Computed values

amorphous phase of InGaZnO₄ (270 K/ps quench), Zn atom (neighbours O at 1.96, 2.02, 2.08 and 2.10 Å; H at 1.97 Å; nearest metal Ga at 3.26 Å; 1.97 Å from the defect) at interstitial H (charge 0; as H on metal; nearest metals Zn at 1.8 Å, Zn at 2.0 Å, In at 2.3 Å, Ga at 2.7 Å and Ga at 3.1 Å)
functional: HSE06 on r²SCAN geometries
remark: a learned potential made the glass; the isotropic part lacks core polarization; this form is never the stable one in HSE06
isotropic ⁶⁷Zn hyperfine coupling: -13.8 MHz
principal ⁶⁷Zn hyperfine value (smallest in size): -6.9 MHz
principal ⁶⁷Zn hyperfine value (middle in size): -15.6 MHz
principal ⁶⁷Zn hyperfine value (largest in size): -19.0 MHz

Ga-Zn-O in the amorphous phase (Ga:Zn at. ratio 1:2), Zn atom (neighbours O at 1.89, 1.95 and 1.97 Å; nearest metal Ga at 2.55 Å; 5.38 Å from the defect) at an O vacancy holding one H (charge 0; as H on metal; the missing O was bonded to 2 Ga and 1 Zn; nearest metals Zn at 1.6 Å, Ga at 1.8 Å, Zn at 3.0 Å, Ga at 3.0 Å and Zn at 3.4 Å)
functional: r2SCAN
remark: not checked against measurements; a learned potential made the glass; the isotropic part lacks core polarization; this form is never the stable one in HSE06
isotropic ⁶⁷Zn hyperfine coupling: 189 MHz
principal ⁶⁷Zn hyperfine value (smallest in size): 174 MHz
principal ⁶⁷Zn hyperfine value (middle in size): 177 MHz
principal ⁶⁷Zn hyperfine value (largest in size): 214 MHz

Ga-Zn-O in the amorphous phase (Ga:Zn at. ratio 1:5), Zn atom (neighbours O at 1.90, 1.98, 1.99 and 2.09 Å; nearest metal Zn at 2.66 Å; 2.4 Å from the defect) at interstitial H (charge 0; as H on metal; nearest metals Zn at 1.7 Å, Zn at 1.8 Å, Zn at 2.4 Å, Zn at 2.7 Å and Zn at 3.4 Å)
functional: LAK on r²SCAN geometries
remark: a learned potential made the glass; the structure isn't a minimum in HSE06; the isotropic part lacks core polarization; this form is never the stable one in HSE06
isotropic ⁶⁷Zn hyperfine coupling: -15.7 MHz
principal ⁶⁷Zn hyperfine value (smallest in size): -15.2 MHz
principal ⁶⁷Zn hyperfine value (middle in size): -15.8 MHz
principal ⁶⁷Zn hyperfine value (largest in size): -16.0 MHz

Ga-Zn-O in the amorphous phase (Ga:Zn at. ratio 2:1), Zn atom (neighbours O at 1.90, 1.94, 1.99 and 2.03 Å; nearest metal Ga at 3.04 Å; 2.77 Å from the defect) at interstitial H (charge 0; as H on metal; nearest metals Zn at 1.7 Å, Zn at 2.8 Å, Ga at 3.2 Å, Ga at 3.3 Å and Ga at 3.4 Å)
functional: r2SCAN
remark: a learned potential made the glass; the isotropic part lacks core polarization; this form is never the stable one in HSE06
isotropic ⁶⁷Zn hyperfine coupling: -11.0 MHz
principal ⁶⁷Zn hyperfine value (smallest in size): -10.3 MHz
principal ⁶⁷Zn hyperfine value (middle in size): -10.8 MHz
principal ⁶⁷Zn hyperfine value (largest in size): -11.9 MHz

In-Zn-O in the amorphous phase (In:Zn at. ratio 1:2), Zn atom (neighbours O at 1.85, 1.97 and 1.99 Å; nearest metal Zn at 2.85 Å; 2.02 Å from the defect) at an O vacancy (charge +1; the missing O was bonded to 2 In and 2 Zn; nearest metals In at 1.8 Å, Zn at 2.0 Å, In at 2.6 Å, Zn at 3.0 Å and Zn at 3.0 Å)
functional: r2SCAN
remark: not checked against measurements; a learned potential made the glass; the isotropic part lacks core polarization; this form is never the stable one in HSE06
isotropic ⁶⁷Zn hyperfine coupling: 89.0 MHz
principal ⁶⁷Zn hyperfine value (smallest in size): 81.0 MHz
principal ⁶⁷Zn hyperfine value (middle in size): 82.0 MHz
principal ⁶⁷Zn hyperfine value (largest in size): 103 MHz

In-Zn-O in the amorphous phase (In:Zn at. ratio 2:1), Zn atom (neighbours O at 1.86, 1.98, 2.03 and 2.15 Å; H at 1.75 Å; nearest metal Zn at 3.04 Å; 1.75 Å from the defect) at interstitial H (charge 0; as H on metal; nearest metals Zn at 1.7 Å, In at 2.1 Å, Zn at 3.0 Å, Zn at 3.3 Å and In at 3.4 Å)
functional: r2SCAN
remark: a learned potential made the glass; the structure isn't a minimum in HSE06; the isotropic part lacks core polarization; this form is never the stable one in HSE06
isotropic ⁶⁷Zn hyperfine coupling: -76.0 MHz
principal ⁶⁷Zn hyperfine value (smallest in size): -62.0 MHz
principal ⁶⁷Zn hyperfine value (middle in size): -68.0 MHz
principal ⁶⁷Zn hyperfine value (largest in size): -97.0 MHz

amorphous Ga-Zn oxide (Ga:Zn = 1:1), Zn atom (neighbours O at 1.94, 1.94, 1.98 and 2.15 Å; H at 1.87 Å; nearest metal Ga at 2.98 Å; 1.87 Å from the defect) at interstitial H (charge 0; as H on metal; nearest metals Zn at 1.8 Å, Zn at 1.9 Å, Zn at 3.0 Å, Ga at 3.2 Å and Zn at 3.3 Å)
functional: HSE06 on r²SCAN geometries
remark: a learned potential made the glass; the structure isn't a minimum in HSE06; the isotropic part lacks core polarization; this form is never the stable one in HSE06
isotropic ⁶⁷Zn hyperfine coupling: -51.2 MHz
principal ⁶⁷Zn hyperfine value (smallest in size): -38.2 MHz
principal ⁶⁷Zn hyperfine value (middle in size): -51.4 MHz
principal ⁶⁷Zn hyperfine value (largest in size): -64.0 MHz

amorphous In-Ga-Zn oxide (In:Ga:Zn = 1:3:6), Zn atom (neighbours O at 1.90 and 1.92 Å; nearest metal Zn at 2.83 Å; 1.67 Å from the defect) with the most spin in its sphere at an O vacancy (charge +1; the missing O was bonded to 1 Ga and 3 Zn; nearest metals Zn at 1.7 Å, Zn at 1.7 Å, Zn at 2.5 Å, Ga at 2.8 Å and Zn at 3.1 Å)
functional: r2SCAN
remark: not checked against measurements; a learned potential made the glass; the isotropic part lacks core polarization; this form is never the stable one in HSE06
isotropic ⁶⁷Zn hyperfine coupling: 448 MHz
principal ⁶⁷Zn hyperfine value (smallest in size): 437 MHz
principal ⁶⁷Zn hyperfine value (middle in size): 441 MHz
principal ⁶⁷Zn hyperfine value (largest in size): 466 MHz

amorphous In-Zn oxide (In:Zn = 1:5), Zn atom (neighbours O at 1.91, 1.96, 2.02 and 2.18 Å; H at 1.74 Å; nearest metal Zn at 2.65 Å; 1.74 Å from the defect) at interstitial H (charge 0; as H on metal; nearest metals Zn at 1.7 Å, Zn at 2.2 Å, Zn at 2.6 Å, In at 2.6 Å and Zn at 2.6 Å)
functional: r2SCAN
remark: a learned potential made the glass; the isotropic part lacks core polarization; this form is never the stable one in HSE06
isotropic ⁶⁷Zn hyperfine coupling: 1.7 MHz
principal ⁶⁷Zn hyperfine value (smallest in size): -4.5 MHz
principal ⁶⁷Zn hyperfine value (middle in size): -9.1 MHz
principal ⁶⁷Zn hyperfine value (largest in size): 18.6 MHz

In-Zn-O in the amorphous phase (In:Zn at. ratio 1:3), Zn atom (neighbours O at 1.93, 1.95 and 1.98 Å; nearest metal Zn at 2.85 Å; 1.58 Å from the defect) at an O vacancy (charge +1; the missing O was bonded to 1 In and 3 Zn; nearest metals Zn at 1.6 Å, In at 2.1 Å, Zn at 2.1 Å, Zn at 2.5 Å and Zn at 3.1 Å)
functional: r2SCAN
remark: not checked against measurements; a learned potential made the glass; it may ionize in a larger cell; the isotropic part lacks core polarization; this form is never the stable one in HSE06
isotropic ⁶⁷Zn hyperfine coupling: 143 MHz
principal ⁶⁷Zn hyperfine value (smallest in size): 136 MHz
principal ⁶⁷Zn hyperfine value (middle in size): 137 MHz
principal ⁶⁷Zn hyperfine value (largest in size): 156 MHz

amorphous In-Ga-Zn oxide (In:Ga:Zn = 1:1:4), Zn atom (neighbours O at 1.89, 2.01 and 2.46 Å; nearest metal Zn at 2.87 Å; 1.51 Å from the defect) with the most spin in its sphere at an O vacancy holding one H (charge 0; as H on metal; the missing O was bonded to 4 Zn; nearest metals Zn at 1.5 Å, Zn at 2.3 Å, Zn at 2.9 Å, Zn at 3.1 Å and Zn at 3.2 Å)
functional: LAK on r²SCAN geometries
remark: not checked against measurements; a learned potential made the glass; it may ionize in a larger cell; the isotropic part lacks core polarization; this form is never the stable one in HSE06
isotropic ⁶⁷Zn hyperfine coupling: 585 MHz
principal ⁶⁷Zn hyperfine value (smallest in size): 575 MHz
principal ⁶⁷Zn hyperfine value (middle in size): 577 MHz
principal ⁶⁷Zn hyperfine value (largest in size): 605 MHz

In-Ga-Zn oxide (amorphous, 1:1:2 metal atomic ratio), Zn atom (neighbours O at 1.93, 1.94 and 2.23 Å; nearest metal Zn at 2.61 Å; 1.74 Å from the defect) with the most spin in its sphere at an O vacancy (charge +1; the missing O was bonded to 1 In, 1 Ga and 2 Zn; nearest metals Zn at 1.7 Å, Zn at 2.0 Å, In at 2.3 Å, Ga at 2.9 Å and Ga at 3.7 Å)
functional: r2SCAN
remark: not checked against measurements; a learned potential made the glass; the isotropic part lacks core polarization; this form is never the stable one in HSE06
isotropic ⁶⁷Zn hyperfine coupling: 349 MHz
principal ⁶⁷Zn hyperfine value (smallest in size): 337 MHz
principal ⁶⁷Zn hyperfine value (middle in size): 341 MHz
principal ⁶⁷Zn hyperfine value (largest in size): 371 MHz

In-Ga-Zn oxide (amorphous, 1:4:1 metal atomic ratio), Zn atom (neighbours O at 1.91, 1.95, 1.95 and 1.99 Å; nearest metal Zn at 2.86 Å; 6.14 Å from the defect) at an O vacancy holding one H (charge 0; as H on metal; the missing O was bonded to 2 Ga; nearest metals Ga at 1.8 Å, Ga at 2.5 Å, Zn at 2.7 Å, Ga at 2.8 Å and Zn at 3.0 Å)
functional: r2SCAN
remark: not checked against measurements; a learned potential made the glass; the isotropic part lacks core polarization; this form is never the stable one in HSE06
isotropic ⁶⁷Zn hyperfine coupling: 10.9 MHz
principal ⁶⁷Zn hyperfine value (smallest in size): 10.2 MHz
principal ⁶⁷Zn hyperfine value (middle in size): 10.4 MHz
principal ⁶⁷Zn hyperfine value (largest in size): 12.2 MHz

In-Ga-Zn oxide (amorphous, 2:1:3 metal atomic ratio), Zn atom (neighbours O at 1.89, 1.95, 2.05 and 2.13 Å; nearest metal Ga at 2.75 Å; 2.56 Å from the defect) at interstitial H (charge 0; as H on metal; nearest metals Zn at 1.8 Å, Zn at 1.9 Å, Zn at 2.6 Å, Ga at 2.6 Å and Zn at 3.0 Å)
functional: HSE06 on r²SCAN geometries
remark: a learned potential made the glass; the structure isn't a minimum in HSE06; the isotropic part lacks core polarization; this form is never the stable one in HSE06
isotropic ⁶⁷Zn hyperfine coupling: -8.1 MHz
principal ⁶⁷Zn hyperfine value (smallest in size): -8.1 MHz
principal ⁶⁷Zn hyperfine value (middle in size): -8.1 MHz
principal ⁶⁷Zn hyperfine value (largest in size): -8.2 MHz

In-Ga-Zn oxide (amorphous, 1:2:1 metal atomic ratio), Zn atom (neighbours O at 1.94, 2.01, 2.05 and 2.19 Å; H at 1.78 Å; nearest metal Ga at 2.90 Å; 1.78 Å from the defect) at interstitial H (charge 0; as H on metal; nearest metals Zn at 1.8 Å, Ga at 2.2 Å, In at 3.2 Å, In at 3.3 Å and Ga at 3.3 Å)
functional: HSE06 on r²SCAN geometries
remark: a learned potential made the glass; the structure isn't a minimum in HSE06; the isotropic part lacks core polarization; this form is never the stable one in HSE06
isotropic ⁶⁷Zn hyperfine coupling: -46.3 MHz
principal ⁶⁷Zn hyperfine value (smallest in size): -32.4 MHz
principal ⁶⁷Zn hyperfine value (middle in size): -48.3 MHz
principal ⁶⁷Zn hyperfine value (largest in size): -58.3 MHz

In-Ga-Zn oxide (amorphous, 5:1:6 metal atomic ratio), Zn atom (neighbours O at 1.90, 1.93, 2.06 and 2.33 Å; H at 1.99 Å; nearest metal Zn at 2.89 Å; 1.99 Å from the defect) at interstitial H (charge 0; as H on metal; nearest metals Zn at 1.7 Å, Zn at 2.0 Å, Zn at 2.5 Å, In at 2.6 Å and Zn at 3.0 Å)
functional: r2SCAN
remark: a learned potential made the glass; the structure isn't a minimum in HSE06; the isotropic part lacks core polarization; this form is never the stable one in HSE06
isotropic ⁶⁷Zn hyperfine coupling: -24.2 MHz
principal ⁶⁷Zn hyperfine value (smallest in size): -18.5 MHz
principal ⁶⁷Zn hyperfine value (middle in size): -23.1 MHz
principal ⁶⁷Zn hyperfine value (largest in size): -31.0 MHz